DFT results

Crystal; Symmetry; Theory; Cell volume per atom [A^3/atom]
triclinic BiZr15O32; P1; PBE0; 11.8